[r2SCAN+rVV10] clean W(110), reaction [CHO2]* + MoCl5 → Cl* + [CHO2]MoCl4* at a full inhibitor layer of HCOOH (bound by HCOOH → CHO2* + ½ H2; 7.4 per nm²), simulation cell cross-section 1.48 nm²: Bader charge of the reacting W atom at the transition state = 0.11 e, Bader charge of the reacting O atom at the transition state = -1.23 e, Bader charge of the reacting Mo atom at the transition state = 1.99 e, Bader charge of the reacting Cl atom at the transition state = -0.53 e